Computed values

tetragonal KHF2 (100) surface, 5.6 Å film / LDA / computed bandgap 6.99 eV
Ba2SrSi6 in P-1, #2 / PBE / mean density of states in a window of roughly ±0.4 eV centred on E_F 0.312 states/eV per atom
MgIn6HfO12 in C2, #5 / HSE06 / computed bandgap 2.60 eV
SnSi2Ge3 in P3m1, #156, neutral Si antisite on the Ge site (site 4 of 6), 48-atom cell, from the pure elements / PET-OMat-S (machine-learned potential) / E_form 0.08 eV